Calculated properties

Q: What does transition-state theory with Eckart tunneling on r²SCAN-D4//ωB97X-D3(BJ) give for the gas-phase protolysis Ir(MeCp)(chd) + HBr → Ir(chd)Br + MeCpH (MeCpH: 1-methylcyclopentadiene, chd: 1,3-cyclohexadiene) (remark: the same calculation in ωB97M-V missed its lab check on rates)?
A: The log10 of the bimolecular rate constant in cm³/(molecule·s) at 100 °C (high-pressure limit) is -24.3, the log10 of the bimolecular rate constant in cm³/(molecule·s) at 200 °C (high-pressure limit) is -22.1, the log10 of the bimolecular rate constant in cm³/(molecule·s) at 300 °C (high-pressure limit) is -20.6 and the log10 of the bimolecular rate constant in cm³/(molecule·s) at 400 °C (high-pressure limit) is -19.6.

Task: estimate the transition-state theory with Eckart tunneling on CCSD(T)//ωB97X-D3(BJ) result for the gas-phase formation of VO(NH$_{2}$NH)Cl$_{2}$ and HCl from VOCl$_{3}$ and N$_{2}$H$_{4}$ by protonolysis (remark: the same calculation in ωB97M-V missed its lab check on rates; overstated, as the saddle lies below the reactants; its basis overbinds saddles with such heavy atoms, so the barrier is probably too low).
Answer: log10 of the bimolecular rate constant in cm³/(molecule·s) at 100 °C (high-pressure limit) -13.4, log10 of the bimolecular rate constant in cm³/(molecule·s) at 200 °C (high-pressure limit) -13.8, log10 of the bimolecular rate constant in cm³/(molecule·s) at 300 °C (high-pressure limit) -14.1 and log10 of the bimolecular rate constant in cm³/(molecule·s) at 400 °C (high-pressure limit) -14.2

Task: estimate the transition-state theory with Eckart tunneling on PBE0-D3(BJ)//ωB97X-D3(BJ) result for the gas-phase protolysis MnCp2 + PH3 → Mn(PH2)Cp + CpH (remark: the same calculation in ωB97M-V missed its lab check on rates; a ground state's spin is unsure).
Answer: log10 of the bimolecular rate constant in cm³/(molecule·s) at 100 °C (high-pressure limit) -23.2, log10 of the bimolecular rate constant in cm³/(molecule·s) at 200 °C (high-pressure limit) -21.1, log10 of the bimolecular rate constant in cm³/(molecule·s) at 300 °C (high-pressure limit) -19.6 and log10 of the bimolecular rate constant in cm³/(molecule·s) at 400 °C (high-pressure limit) -18.6

Q: What does transition-state theory with Eckart tunneling on ωB97M-V//ωB97X-D3(BJ) give for the gas-phase protolysis MoF5 + N2H4 → Mo(NH2NH)F4 + HF (remark: this method missed its lab check on rates; overstated, as the saddle lies below the reactants)?
A: The log10 of the bimolecular rate constant in cm³/(molecule·s) at 100 °C (high-pressure limit) is -10.3, the log10 of the bimolecular rate constant in cm³/(molecule·s) at 200 °C (high-pressure limit) is -11.3, the log10 of the bimolecular rate constant in cm³/(molecule·s) at 300 °C (high-pressure limit) is -11.9 and the log10 of the bimolecular rate constant in cm³/(molecule·s) at 400 °C (high-pressure limit) is -12.4.

Q: What does transition-state theory with Eckart tunneling on PBE0-D3(BJ)//ωB97X-D3(BJ) give for the gas-phase protolysis MoH2(EtCp)2 + CH3OH → MoH(CH3O)(EtCp)2 + H2 (remark: the same calculation in ωB97M-V missed its lab check on rates)?
A: The log10 of the bimolecular rate constant in cm³/(molecule·s) at 100 °C (high-pressure limit) is -45.0, the log10 of the bimolecular rate constant in cm³/(molecule·s) at 200 °C (high-pressure limit) is -38.7, the log10 of the bimolecular rate constant in cm³/(molecule·s) at 300 °C (high-pressure limit) is -34.4 and the log10 of the bimolecular rate constant in cm³/(molecule·s) at 400 °C (high-pressure limit) is -31.4.

Q: What does transition-state theory with Eckart tunneling on PW6B95-D3(BJ)//ωB97X-D3(BJ) give for the gas-phase formation of RuO(CH$_{3}$O)F$_{3}$ and HF from RuOF$_{4}$ and CH$_{3}$OH by protonolysis (remark: the same calculation in ωB97M-V missed its lab check on rates; overstated, as the saddle lies below the reactants)?
A: The log10 of the bimolecular rate constant in cm³/(molecule·s) at 100 °C (high-pressure limit) is -14.0, the log10 of the bimolecular rate constant in cm³/(molecule·s) at 200 °C (high-pressure limit) is -14.0, the log10 of the bimolecular rate constant in cm³/(molecule·s) at 300 °C (high-pressure limit) is -14.0 and the log10 of the bimolecular rate constant in cm³/(molecule·s) at 400 °C (high-pressure limit) is -13.9.

Q: What does transition-state theory with Eckart tunneling on r²SCAN-D4//ωB97X-D3(BJ) give for the exchange reaction SiH$_{3}$F(g) + BH$_{3}$(g) → SiH$_{4}$(g) + BH$_{2}$F(g) (remark: not checked against measurements)?
A: The log10 of the bimolecular rate constant in cm³/(molecule·s) at 100 °C (high-pressure limit) is -18.0, the log10 of the bimolecular rate constant in cm³/(molecule·s) at 200 °C (high-pressure limit) is -16.9, the log10 of the bimolecular rate constant in cm³/(molecule·s) at 300 °C (high-pressure limit) is -16.1 and the log10 of the bimolecular rate constant in cm³/(molecule·s) at 400 °C (high-pressure limit) is -15.6.

Task: estimate the transition-state theory with Eckart tunneling on PW6B95-D3(BJ)//ωB97X-D3(BJ) result for the vapor-phase conversion of IrCl3 to Ir((CH3)3CNH)Cl2 by protonolysis with (CH3)3CNH2 (byproduct HCl) (remark: the same calculation in ωB97M-V missed its lab check on rates; needs a change of spin, so may be far slower; overstated, as the saddle lies below the reactants; the pair may be trapped as a complex; strong spin-orbit coupling is left out).
Answer: log10 of the high-pressure-limit rate constant (cm³ molecule⁻¹ s⁻¹) for the triplet pathway at 100 °C -14.1, log10 of the high-pressure-limit rate constant (cm³ molecule⁻¹ s⁻¹) for the triplet pathway at 200 °C -14.3, log10 of the high-pressure-limit rate constant (cm³ molecule⁻¹ s⁻¹) for the triplet pathway at 300 °C -14.4 and log10 of the high-pressure-limit rate constant (cm³ molecule⁻¹ s⁻¹) for the triplet pathway at 400 °C -14.5

Task: estimate the transition-state theory with Eckart tunneling on PBE0-D3(BJ)//ωB97X-D3(BJ) result for the gas-phase ligand exchange PtH(CH3)2Cp + SiH4 → PtH2(CH3)Cp + SiH3CH3 (remark: not checked against measurements).
Answer: log10 of the bimolecular rate constant in cm³/(molecule·s) at 100 °C (high-pressure limit) -38.4, log10 of the bimolecular rate constant in cm³/(molecule·s) at 200 °C (high-pressure limit) -33.3, log10 of the bimolecular rate constant in cm³/(molecule·s) at 300 °C (high-pressure limit) -29.9 and log10 of the bimolecular rate constant in cm³/(molecule·s) at 400 °C (high-pressure limit) -27.6

Q: What does transition-state theory with Eckart tunneling on PBE0-D3(BJ)//ωB97X-D3(BJ) give for the gas-phase ligand exchange MoO2(acac)2 + SiH2I2 → MoO2(acac)I + SiH2IOC(CH3)(CHC(CH3)(O)) (acac: acetylacetonate) (remark: not checked against measurements; a far lower saddle may exist)?
A: The log10 of the bimolecular rate constant in cm³/(molecule·s) at 100 °C (high-pressure limit) is -20.5, the log10 of the bimolecular rate constant in cm³/(molecule·s) at 200 °C (high-pressure limit) is -19.7, the log10 of the bimolecular rate constant in cm³/(molecule·s) at 300 °C (high-pressure limit) is -19.2 and the log10 of the bimolecular rate constant in cm³/(molecule·s) at 400 °C (high-pressure limit) is -18.8.

Task: estimate the transition-state theory with Eckart tunneling on ωB97M-V//ωB97X-D3(BJ) result for the exchange reaction InCl$_{3}$(g) + GeH$_{4}$(g) → InHCl$_{2}$(g) + GeH$_{3}$Cl(g) (remark: not checked against measurements).
Answer: log10 of the bimolecular rate constant in cm³/(molecule·s) at 100 °C (high-pressure limit) -24.7, log10 of the bimolecular rate constant in cm³/(molecule·s) at 200 °C (high-pressure limit) -22.1, log10 of the bimolecular rate constant in cm³/(molecule·s) at 300 °C (high-pressure limit) -20.4 and log10 of the bimolecular rate constant in cm³/(molecule·s) at 400 °C (high-pressure limit) -19.2

Task: estimate the transition-state theory with Eckart tunneling on ωB97M-V//ωB97X-D3(BJ) result for the gas-phase abstraction Si(CH3)3(N(CH3)2) + O → Si(CH2)(CH3)2(N(CH3)2) + OH.
Answer: log10 of the bimolecular rate constant in cm³/(molecule·s) at 100 °C (high-pressure limit) -14.1, log10 of the bimolecular rate constant in cm³/(molecule·s) at 200 °C (high-pressure limit) -13.8, log10 of the bimolecular rate constant in cm³/(molecule·s) at 300 °C (high-pressure limit) -13.5 and log10 of the bimolecular rate constant in cm³/(molecule·s) at 400 °C (high-pressure limit) -13.3

Q: What does transition-state theory with Eckart tunneling on r²SCAN-D4//ωB97X-D3(BJ) give for the gas-phase formation of NbH$_{3}$Cl$_{2}$ and HCl from NbH$_{2}$Cl$_{3}$ and H$_{2}$ by protonolysis (remark: the same calculation in ωB97M-V missed its lab check on rates)?
A: The log10 of the bimolecular rate constant in cm³/(molecule·s) at 100 °C (high-pressure limit) is -29.1, the log10 of the bimolecular rate constant in cm³/(molecule·s) at 200 °C (high-pressure limit) is -25.5, the log10 of the bimolecular rate constant in cm³/(molecule·s) at 300 °C (high-pressure limit) is -23.2 and the log10 of the bimolecular rate constant in cm³/(molecule·s) at 400 °C (high-pressure limit) is -21.5.

Q: What does transition-state theory with Eckart tunneling on ωB97M-V//ωB97X-D3(BJ) give for the gas-phase reaction of Pt(CH$_{3}$)$_{2}$(CO)$_{2}$ with SiH$_{2}$Cl$_{2}$ giving the oxidative-addition product PtH(SiHCl$_{2}$)(CH$_{3}$)$_{2}$(CO)$_{2}$ (remark: this method missed its lab check on rates; may be far slower at low pressure)?
A: The log10 of the bimolecular rate constant in cm³/(molecule·s) at 100 °C (high-pressure limit) is -26.2, the log10 of the bimolecular rate constant in cm³/(molecule·s) at 200 °C (high-pressure limit) is -23.9, the log10 of the bimolecular rate constant in cm³/(molecule·s) at 300 °C (high-pressure limit) is -22.4 and the log10 of the bimolecular rate constant in cm³/(molecule·s) at 400 °C (high-pressure limit) is -21.3.

Q: What does transition-state theory with Eckart tunneling on PBE0-D3(BJ)//ωB97X-D3(BJ) give for the gas-phase protolysis Ru(OH)2Cl2 + H2O → Ru(OH)3Cl + HCl (remark: the same calculation in ωB97M-V missed its lab check on rates; overstated, as the saddle lies below the reactants)?
A: The log10 of the bimolecular rate constant in cm³/(molecule·s) at 100 °C (high-pressure limit) is -13.4, the log10 of the bimolecular rate constant in cm³/(molecule·s) at 200 °C (high-pressure limit) is -13.1, the log10 of the bimolecular rate constant in cm³/(molecule·s) at 300 °C (high-pressure limit) is -13.1 and the log10 of the bimolecular rate constant in cm³/(molecule·s) at 400 °C (high-pressure limit) is -13.2.

Q: What does transition-state theory with Eckart tunneling on PBE0-D3(BJ)//ωB97X-D3(BJ) give for the gas-phase ligand exchange NiCp(NO) + Al(CH3)3 → Ni(CH3)(NO) + Al(CH3)2Cp (remark: not checked against measurements; in ωB97M-V at 300 °C it's limited by the products' separation, so only an upper bound; spin-contaminated; overstated, as the saddle lies below the reactants)?
A: The log10 of the bimolecular rate constant in cm³/(molecule·s) at 100 °C (high-pressure limit) is -27.1, the log10 of the bimolecular rate constant in cm³/(molecule·s) at 200 °C (high-pressure limit) is -23.0, the log10 of the bimolecular rate constant in cm³/(molecule·s) at 300 °C (high-pressure limit) is -20.3 and the log10 of the bimolecular rate constant in cm³/(molecule·s) at 400 °C (high-pressure limit) is -18.4.

Task: estimate the transition-state theory with Eckart tunneling on PW6B95-D3(BJ)//ωB97X-D3(BJ) result for the exchange reaction SiBr$_{2}$(CH$_{3}$)$_{2}$(g) + Al(CH$_{3}$)$_{3}$(g) → SiBr(CH$_{3}$)$_{3}$(g) + Al(CH$_{3}$)$_{2}$Br(g) (remark: not checked against measurements).
Answer: log10 of the bimolecular rate constant in cm³/(molecule·s) at 100 °C (high-pressure limit) -27.2, log10 of the bimolecular rate constant in cm³/(molecule·s) at 200 °C (high-pressure limit) -24.8, log10 of the bimolecular rate constant in cm³/(molecule·s) at 300 °C (high-pressure limit) -23.2 and log10 of the bimolecular rate constant in cm³/(molecule·s) at 400 °C (high-pressure limit) -22.0

Task: estimate the transition-state theory with Eckart tunneling on CCSD(T)//ωB97X-D3(BJ) result for the gas-phase insertion SiBr4 + SiHCl → SiHBrClSiBr3 (remark: the same calculation in ωB97M-V missed its lab check on rates; may be far slower at low pressure; its basis overbinds saddles with such heavy atoms, so the barrier is probably too low).
Answer: log10 of the bimolecular rate constant in cm³/(molecule·s) at 100 °C (high-pressure limit) -16.4, log10 of the bimolecular rate constant in cm³/(molecule·s) at 200 °C (high-pressure limit) -16.0, log10 of the bimolecular rate constant in cm³/(molecule·s) at 300 °C (high-pressure limit) -15.6 and log10 of the bimolecular rate constant in cm³/(molecule·s) at 400 °C (high-pressure limit) -15.4

Q: What does transition-state theory with Eckart tunneling on PW6B95-D3(BJ)//ωB97X-D3(BJ) give for the gas-phase ligand exchange Ti(N(CH3)2)2Cl2 + Al(CH3)3 → Ti(N(CH3)2)(CH3)Cl2 + Al(N(CH3)2)(CH3)2 (remark: not checked against measurements; overstated, as the saddle lies below the reactants)?
A: The log10 of the bimolecular rate constant in cm³/(molecule·s) at 100 °C (high-pressure limit) is -16.5, the log10 of the bimolecular rate constant in cm³/(molecule·s) at 200 °C (high-pressure limit) is -16.3, the log10 of the bimolecular rate constant in cm³/(molecule·s) at 300 °C (high-pressure limit) is -16.2 and the log10 of the bimolecular rate constant in cm³/(molecule·s) at 400 °C (high-pressure limit) is -16.0.

Q: What does transition-state theory with Eckart tunneling on ωB97M-V//ωB97X-D3(BJ) give for the gas-phase protolysis Pt(CH3)(cod)F + HF → Pt(cod)F2 + CH4 (cod: 1,5-cyclooctadiene) (remark: this method missed its lab check on rates)?
A: The log10 of the bimolecular rate constant in cm³/(molecule·s) at 100 °C (high-pressure limit) is -30.9, the log10 of the bimolecular rate constant in cm³/(molecule·s) at 200 °C (high-pressure limit) is -27.3, the log10 of the bimolecular rate constant in cm³/(molecule·s) at 300 °C (high-pressure limit) is -24.9 and the log10 of the bimolecular rate constant in cm³/(molecule·s) at 400 °C (high-pressure limit) is -23.2.

Task: estimate the transition-state theory with Eckart tunneling on ωB97M-V//ωB97X-D3(BJ) result for Ir(EtCp)(CO)2 + NH$_{2}$ → Ir(cyclo[C(CHCH$_{3}$)CHCHCHCH])(CO)$_{2}$ + NH$_{3}$ (gas-phase abstraction) (remark: not checked against measurements).
Answer: log10 of the bimolecular rate constant in cm³/(molecule·s) at 100 °C (high-pressure limit) -16.0, log10 of the bimolecular rate constant in cm³/(molecule·s) at 200 °C (high-pressure limit) -15.5, log10 of the bimolecular rate constant in cm³/(molecule·s) at 300 °C (high-pressure limit) -15.1 and log10 of the bimolecular rate constant in cm³/(molecule·s) at 400 °C (high-pressure limit) -14.8

Q: What does transition-state theory with Eckart tunneling on ωB97M-V//ωB97X-D3(BJ) give for the gas-phase protolysis Cu(iPr-amd) + (CH3)2NNH2 → Cu(CH3N(CH3)NH) + HiPr-amd (HiPr-amd: N,N'-diisopropylacetamidine, iPr-amd: N,N'-diisopropylacetamidinate) (remark: this method missed its lab check on rates; in ωB97M-V at 300 °C it's limited by the products' separation, so only an upper bound; overstated, as the saddle lies below the reactants)?
A: The log10 of the bimolecular rate constant in cm³/(molecule·s) at 100 °C (high-pressure limit) is -16.2, the log10 of the bimolecular rate constant in cm³/(molecule·s) at 200 °C (high-pressure limit) is -14.6, the log10 of the bimolecular rate constant in cm³/(molecule·s) at 300 °C (high-pressure limit) is -13.6 and the log10 of the bimolecular rate constant in cm³/(molecule·s) at 400 °C (high-pressure limit) is -12.8.

Q: What does transition-state theory with Eckart tunneling on ωB97M-V//ωB97X-D3(BJ) give for the gas-phase formation of TiBr$_{2}$Cl$_{2}$ and HBr from TiBr$_{3}$Cl and HCl by protonolysis (remark: this method missed its lab check on rates)?
A: The log10 of the bimolecular rate constant in cm³/(molecule·s) at 100 °C (high-pressure limit) is -21.5, the log10 of the bimolecular rate constant in cm³/(molecule·s) at 200 °C (high-pressure limit) is -19.6, the log10 of the bimolecular rate constant in cm³/(molecule·s) at 300 °C (high-pressure limit) is -18.3 and the log10 of the bimolecular rate constant in cm³/(molecule·s) at 400 °C (high-pressure limit) is -17.3.

Task: estimate the transition-state theory with Eckart tunneling on CCSD(T)//ωB97X-D3(BJ) result for the gas-phase formation of Ta(OH)$_{3}$Cl$_{2}$ and CH$_{4}$ from Ta(CH$_{3}$)(OH)$_{2}$Cl$_{2}$ and H$_{2}$O by protonolysis (remark: the same calculation in ωB97M-V missed its lab check on rates; its basis overbinds saddles with such heavy atoms, so the barrier is probably too low).
Answer: log10 of the bimolecular rate constant in cm³/(molecule·s) at 100 °C (high-pressure limit) -16.3, log10 of the bimolecular rate constant in cm³/(molecule·s) at 200 °C (high-pressure limit) -15.8, log10 of the bimolecular rate constant in cm³/(molecule·s) at 300 °C (high-pressure limit) -15.4 and log10 of the bimolecular rate constant in cm³/(molecule·s) at 400 °C (high-pressure limit) -15.1